Simulation summary

When the gas-phase reaction WCl5 + Si(OCH3)(OSiH3)3 → W(OSi(OSiH3)3)Cl4 + CH3Cl (second reactant: a molecular model of a methoxy group; surface modeled: silica) is calculated with transition-state theory with Eckart tunneling on ωB97M-V//ωB97X-D3(BJ) (remark: not checked against measurements; strong spin-orbit coupling is left out), the log10 of the rate constant in cm³ molecule⁻¹ s⁻¹ (100 °C, high-pressure limit) is -31.4, the log10 of the rate constant in cm³ molecule⁻¹ s⁻¹ (200 °C, high-pressure limit) is -28.2, the log10 of the rate constant in cm³ molecule⁻¹ s⁻¹ (300 °C, high-pressure limit) is -26.0 and the log10 of the rate constant in cm³ molecule⁻¹ s⁻¹ (400 °C, high-pressure limit) is -24.4.

When a surface Ti atom (bonded to H and 8 Si; level with the adsorbate-free surface's top heavy atom) beside intact adsorbed SiHMe3 on bare C54-TiSi2(001) (coverage 0.64 per nm²) is calculated with PBEsol ΔSCF on r²SCAN+rVV10 geometries (remark: its lab check passed, but had no case like this; the thin slab distorts; the surface is metastable, as it has a lower form; at best metastable, as a reacted form is lower), the core-level Ti 2p3/2 binding-energy shift (relative to the substrate's own line) is 0.40 eV.

When the gas-phase dissociation AlHCl⁻ → AlCl⁻ + H is calculated with ωB97M-V//ωB97X-D3(BJ) (remark: not checked against measurements), the dissociation energy at 0 K is 2.98 eV.

When a hydrogen-on-oxygen substitution in alpha-gallium oxide (space group R-3c) (+1 charge state, 1 × 10²⁰ defects per cm³, excluding scattering by free carriers, isotropic average) is calculated with HSE06 (partly with r²SCAN force constants) + T-matrix and Boltzmann transport (remark: the same calculation in r2SCAN missed its lab check on dopants that give free carriers; the defect's scattering is probably a little low), the lattice thermal conductivity at 300 K (with only the defect's force-constant change) is 13.6 W/(m K).

When V_O in a-In-Ga-Zn-O (In:Ga:Zn = 5:1:3) is calculated with HSE06 hybrid DFT (remark: a learned potential made the glass; not checked against measurements; the RPA puts such levels lower in energy; some of its traps are shallow in r2SCAN, and may ionise in a larger cell), the standard deviation over samples of the transition level (+2/0, between each charge's most stable site) is 0.11 eV.

When a B atom (bonded to 3 F, and to 2 Ru of the surface) of intact adsorbed BF3 on pristine RuAl (110) facet (surface concentration Γ = 1.00 nm⁻²) is calculated with r²SCAN ΔSCF on r²SCAN+rVV10 geometries (remark: not checked against measurements), the core-level B 1s binding-energy shift (relative to B bonded to 3 F in gaseous BF3, after adding the adsorbate-free surface's work function) is -5.38 eV, the initial-state part of the B 1s shift (relative to B bonded to 3 F in gaseous BF3, after adding the adsorbate-free surface's work function) is -0.42 eV and the final-state (screening) part of the B 1s shift (relative to B bonded to 3 F in gaseous BF3, after adding the adsorbate-free surface's work function) is -4.96 eV.

When Mo(321) with adsorbed N2H4 is calculated with rev-vdW-DF2 (remark: this method missed its lab check on binding energies), the harmonic free energy of adsorption at 10 Pa (200 °C) is -0.61 eV, the harmonic free energy of adsorption at 10 Pa (300 °C) is -0.36 eV and the harmonic free energy of adsorption at 10 Pa (400 °C) is -0.11 eV.

When the intermediate in the aqueous cleavage of the B-O bond of [B(OH)3-OSiH3]⁻ (a cluster model of borosilicate glass) by water (helped by H3PO4) (3 further explicit waters, etchant at 1 mol/L, dissociative path; at this point: with the bond broken and nothing in its place) is calculated with ωB97M-V/SMD//B3LYP-D4, the intrinsic atomic orbital charge on the central B is 0.96 e and the intrinsic atomic orbital charge on the leaving O is -0.92 e.

We ran r²SCAN ΔSCF on r²SCAN+rVV10 geometries on an Al atom (bonded to 3 C, and to O of the surface) of intact adsorbed AlEt3 on Si(100)-(2×1) slab with one OH at the same end of every dimer in a row and one H at the opposite end (surface concentration Γ = 0.85 nm⁻²) (remark: its lab check passed, but had no case like this; its calibration, in a metal, may not carry over) and found that its core-level Al 2p3/2 binding energy (from the vacuum level of the adsorbate-free surface, calibrated to one measured line) is 76.51 eV.

We ran HISS on an O vacancy near the interface of amorphous HfO2 on amorphous In2O3 (0.7 Å into the amorphous HfO2 from interface 2, total charge 0, reaction: the O vacancy + H2 → 2 H on its cations) (remark: one path at one site in one model; the H2 is bound to the site; may include a change elsewhere in the stack; not checked against measurements) and found that its reverse barrier is 1.32 eV.

When H2O2 + SiH(OH)(GeH3)(SiH3) → H2O + Si(OH)2(GeH3)(SiH3) (in water) (in pure water, 1 M undissociated molecules, continuum solvation only) is calculated with ωB97M-V/SMD//B3LYP-D4 (remark: checked against only a few measurements), the Gibbs energy of reaction at 25 °C is -433.0 kJ/mol and the electronic energy of reaction is -449.6 kJ/mol.

When gaseous Al(C4H10NO)(tBu)2 (C4H10NO has SMILES CNCCC[O-]) (from the crystal with space group Pbcn, 8 formula units per primitive cell, hypothetical packing copied from the Ga analogue) is calculated with rev-vdW-DF2, the dipole moment is 5.45 D, the mean Al-O bond length is 1.755 Å, the mean Al-C bond length is 2.015 Å and the mean Al-N bond length is 2.068 Å.

When the gas-phase dissociation Cr(acac)2⁻ → Cr(acac)⁻ + acac (acac: acetylacetonato) is calculated with ωB97M-V//ωB97X-D3(BJ) (remark: not checked against measurements; spin-contaminated), the dissociation energy at 0 K is 5.03 eV.

When N atoms randomly occupying interstitial sites in scandium trialuminide (space group Pm-3m) (N_defects/N_sites = 5.8/100) is calculated with r²SCAN on PBEsol geometries, the density of states at the Fermi level is 0.33 states/(eV atom).

We ran B3LYP-D4/C-PCM on the aqueous oxidation of the In-P bond of In(OH)2(H2O)-PH2 (a cluster model of InP) by Cl2 (3 further explicit waters, etchant at 1 mol/L, multistep oxidation) (remark: this method missed its lab check; rough, as its top isn't a saddle; the metal has fewer neighbors than in many solids, so may react far more easily than its film; the metal may hold too few waters; ωB97M-V's barriers on metals are below measured ones) and found that its Gibbs energy rise at 25 °C (between the two points that set ωB97M-V's barrier) is -2.9 kJ/mol.

We ran rev-vdW-DF2//r²SCAN+rVV10 on the reaction MoCl5 → MoCl4* + Cl* at a full inhibitor layer of benzotriazole (bound by benzotriazole → C6H5N3*; 2.0 per nm²) on bare W(110) surface (surface cell area 1.48 nm²) (remark: not checked against measurements; an unconfirmed saddle; the inhibitors move aside, over an unknown barrier) and found that its transition-state energy (relative to the separated reactants) is -4.34 eV and its shift of the transition-state energy by the inhibitor (inhibited less uninhibited surface, each at its best site) is 1.80 eV.

When an F atom (bonded to B, and to Ga of the surface) of intact adsorbed BF3 on a-InGaZnO4 (6.9 OH/nm²) (surface concentration Γ = 0.86 nm⁻²) is calculated with r²SCAN ΔSCF on r²SCAN+rVV10 geometries (remark: its lab check passed, but had no case like this; one small patch, and a learned potential made the glass; the surface is metastable, as it has a lower form; partly dissociated, with a bond stretched by over 18%; a bond of the surface opens), the core-level F 1s binding energy (from the vacuum level of the adsorbate-free surface, calibrated to one measured line) is 691.00 eV.

We ran r²SCAN+rVV10 on the reaction O-H* + HfI4 → O-HfI3* + HI at a full inhibitor layer of (dimethylamino)trimethylsilane (bound by SiMe3(NMe2) + H* → SiC3H9* + C2H7N; 2.8 per nm²) on a-SiO2 (4.1 OH/nm²) (surface cell area 1.45 nm²) (remark: an unconfirmed saddle; one patch of a glass that a learned potential made; the slab has a lower form) and found that its reacting H-I distance at the transition state is 1.83 Å, its reacting Hf-O distance at the transition state is 2.07 Å, its reacting O-H distance at the transition state is 1.27 Å and its reacting Hf-I distance at the transition state is 3.84 Å.

When cleavage through a sheet of interstitial H in the (0001) plane of Co (space group P63/mmc) (38.25 H per nm² or 2 per primitive cell of the plane, neutral cell, cut between atomic planes 1.98 Å apart) is calculated with GGA-PBEsol (remark: not checked against measurements), the relaxed work of separation (both faces together) is 1.432 J/m².

When gaseous MoCp2⁻ (anion of: bis(cyclopentadienyl)molybdenum) is calculated with ωB97M-V//ωB97X-D3(BJ), the ground-state spin multiplicity is 2.

We ran detailed balance with unit sticking on optB88-vdW//rev-vdW-DF2 on RuF3 adsorbed on Ru/Si-terminated CsCl-type RuSi(110) (remark: the same calculation in rev-vdW-DF2 missed its lab check on binding energies) and found that its log10 of the desorption rate constant in s⁻¹ (200 °C) is -21.7, its log10 of the desorption rate constant in s⁻¹ (300 °C) is -14.6 and its log10 of the desorption rate constant in s⁻¹ (400 °C) is -9.6.

We ran r²SCAN+rVV10 on a 4-atom Pd nanocluster on Ru(0001) with O occupying 25% of the hcp hollows in a (2×2) superstructure (no chemical reaction with the support) (remark: this method missed its lab check; a larger cell may hold a lower, longer shape; rests on an intact structure that is metastable against reacting with the surface; the slab's magnetism may be an artefact) and found that its energy of the heaped or upright form less the flat-lying form is 1.04 eV.

We ran r²SCAN+rVV10//rev-vdW-DF2 on the reaction AlH2(acac)* → AlH(acac)* + H* on Al/Ni-terminated NiAl(110) (acac: acetylacetonate) (remark: this method puts whole depositions too far uphill) and found that its reaction energy (each species adsorbed separately) is -0.19 eV.

We ran HSE06 on r²SCAN geometries on an In atom (neighbours O at 2.14, 2.19, 2.21 and 2.27 Å; H at 1.84 Å; nearest metal Ga at 3.13 Å; 1.84 Å from the defect) at an O vacancy holding one H (charge +1; as H on metal; the missing O was bonded to 2 In, 1 Ga and 1 Zn; nearest metals In at 2.1 Å, In at 2.3 Å, Ga at 2.3 Å, Zn at 3.0 Å and Zn at 3.4 Å) in amorphous In-Ga-Zn-O (In:Ga:Zn = 2:1:3) (remark: such values missed their lab check, which had only other elements; a learned potential made the glass) and found that its quadrupole coupling C_Q of ¹¹⁵In is 271 MHz and its field-gradient asymmetry η is 0.41.

When interstitial Cl in As2Se3 (space group C2/m) (with the pure elements as reservoirs) is calculated with rev-vdW-DF2 with HSE06 band edges (remark: a lower state may be missing; not converged with the cell's size; not checked against measurements), the formation energy with Fermi level in mid gap is 0.70 eV and the most stable charge with Fermi level in mid gap is 1 e.

We ran RPBE on r²SCAN+rVV10 geometries on one Rh atom on free-standing monolayer 1T-HfSe2 with one Se vacancy in the upper face (remark: the same calculation in r2SCAN+rVV10 missed its lab check; may not be converged) and found that its energy relative to the free atom (at the transition state for passing through) is -3.71 eV and its energy relative to an adatom on the pristine sheet (at the transition state for passing through) is -0.06 eV.

We ran CCSD(T)//ωB97X-D3(BJ) on dissociative electron ionisation of an isolated YCl3(OH2) molecule into YCl3⁺, neutral H2O and 2 outgoing electrons (remark: not checked against measurements) and found that its thermochemical threshold energy at 0 K is 11.92 eV.

We ran r2SCAN meta-GGA on an O atom (bonded to 4 Ga; 2.88 Å from the defect) at an O vacancy holding one H (charge -1; as H on metal; the missing O was bonded to 3 Ga; nearest metals Ga at 1.8 Å, Ga at 2.2 Å, Ga at 2.4 Å, Ga at 2.8 Å and Zn at 3.2 Å) in amorphous In-Ga-Zn-O (In:Ga:Zn = 1:4:1) (remark: not checked against measurements; a learned potential made the glass; it may ionize in a larger cell; metals trap two of the electrons, and in HSE06 such forms are almost never as stable as charge +1; without the cell's charged background, about 0.2 eV higher per unit of positive charge; with the core hole its sign may differ) and found that its initial-state O 1s binding-energy shift (relative to its element's mean in the defect-free film) is 0.32 eV and its initial-state O 1s binding-energy shift (relative to the same atom without the defect) is -0.09 eV.

When the cleavage of the Si–N bond of the silicon nitride cluster model Si(NH2)3-NHSiH3 by HF in aqueous solution (microsolvated by 3 extra waters, 1 mol/L etchant, associative route) is calculated with PBE0-D3(BJ)/SMD//B3LYP-D4 (remark: this method missed its lab check), the Gibbs energy of the reactant complex relative to the separated reactants (25 °C) is -4.4 kJ/mol, the Gibbs energy of the first transition state relative to the separated reactants (Si-F forms, 25 °C) is 12.6 kJ/mol, the Gibbs energy of the first intermediate relative to the separated reactants (adduct, 25 °C) is -48.7 kJ/mol, the Gibbs energy of the second intermediate relative to the separated reactants (adduct, 25 °C) is 5.0 kJ/mol, the Gibbs energy of the third transition state relative to the separated reactants (H transfer, 25 °C) is 8.0 kJ/mol and the Gibbs energy of the third intermediate relative to the separated reactants (adduct, 25 °C) is -8.8 kJ/mol.

When the reaction MoClI(g) + e⁻ → MoCl⁺(g) + I⁻(g) + e⁻ is calculated with CCSD(T)//ωB97X-D3(BJ) (remark: not checked against measurements), the thermochemical threshold energy at 0 K is 7.83 eV.

When an adlayer of NH on N-terminated ε-TaN(10-11) (1.12 nm² cell) is calculated with optB88-vdW//rev-vdW-DF2 (remark: not checked against measurements; the surface itself rearranges), the mean formation energy per adsorbate (12.5 per nm², against NH3(g) and H2(g)) is 0.00 eV.

We ran PBE0-D3(BJ)//ωB97X-D3(BJ) on the gas-phase dissociative electron attachment e⁻ + Ge(O)Me2 → Ge(O)Me + CH3⁻ (remark: not checked against measurements) and found that its thermochemical threshold energy at 0 K is 2.87 eV.